Calculated properties

Calculations on GaBNSb (space group Pmm2, no. 25) (at the lattice parameters of AlBNSb) with vdW-DF-C09 yield an electronic DOS in a window of about ±0.2 eV centered on the Fermi energy of 0.266 states/eV per atom.